Simulation summary

| formula | space group | theory | result |
|---|---|---|---|
| lanthanum gallium germanide (La3Ga2Ge4) | C2/m, No. 12 | r²SCAN | mean interband ε″ (800–2500 nm) 27 |
| Sr-La-Mg compound SrLaMg4 | F-43m, No. 216 | r²SCAN | heat of formation -0.11 eV/atom |
| Ti4ZnC2S | P-6m2 | r²SCAN | principal component of the electric field gradient at the zinc site -10.4 ×10²¹ V/m²; η of the EFG at Zn 0.00; magnitude of C_Q(Zn) 30.6 MHz; highest-frequency Zn NQR line 9.17 MHz; principal component of the electric field gradient at the carbon site 0.27 ×10²¹ V/m²; η of the EFG at C 0.00 |
| hafnium ruthenium boride (Hf2Ru6B) | Fm-3m, No. 225 | r²SCAN | single-crystal elastic constant C11 364 GPa; single-crystal elastic constant C12 206 GPa; single-crystal elastic constant C44 132 GPa |
| barium silver zinc fluoride (BaAg2ZnF6) | P2_1/c, No. 14 | r²SCAN | energy spacing of the two uppermost valence bands 0.00 eV |
| manganese nickel germanide (MnNi5Ge) | P4/mmm, No. 123 | r²SCAN | imaginary dielectric function ε_2 (interband only) at 0.5 eV 36; imaginary dielectric function ε_2 (interband only) at 0.75 eV 32; imaginary dielectric function ε_2 (interband only) at 1 eV 32; imaginary dielectric function ε_2 (interband only) at 1.25 eV 33; imaginary dielectric function ε_2 (interband only) at 1.5 eV 35; imaginary dielectric function ε_2 (interband only) at 2 eV 29 |
| Ba-Y-Zn compound BaY4Zn5 | P4/mmm, No. 123 | r²SCAN | unscreened Drude plasma energy 3.52 eV; lowest unscreened intraband plasma energy over electric-field directions 2.42 eV; lowest volume plasmon energy E_p 11.71 eV; solar energy absorption of an opaque layer 45 %; daylight transmission at 10 nm thickness 28 %; width of the hyperbolic frequency range 0.00 eV |
| La2Pd3AgSn4 | P-4m2 | r²SCAN | La 5d contribution to N(E_F) in states per eV per La atom 0.69; La 4f contribution to N(E_F) in states per eV per La atom 0.10; Pd 4d contribution to N(E_F) in states per eV per Pd atom 0.23; Ag 4d contribution to N(E_F) in states per eV per Ag atom 0.070; Sn 5s contribution to N(E_F) in states per eV per Sn atom 0.055; Sn 5p contribution to N(E_F) in states per eV per Sn atom 0.40 |
| Ta-Ir compound TaIr2 | Cmmm, No. 65 | r²SCAN | real permittivity ε′ at 633 nm 16; imaginary relative permittivity (2nk) at 633 nm 32 |
| Hf-Mo-Ni compound Hf2MoNi | Fm-3m, No. 225 | r²SCAN | density of states at the Fermi level 0.48 per eV per atom |
| thenardite-type Ag2O4S | - | r²SCAN | single-crystal elastic constant C44 6.6 GPa; single-crystal elastic constant C55 14.9 GPa; single-crystal elastic constant C66 9.2 GPa |
| vanadium gallium nitride (V2GaN) | R-3m, No. 166 | r²SCAN | number of 2p electrons per nitrogen atom in filled states 4.1; nitrogen 2p band centre (filled states only, Fermi level at zero) -6.35 eV |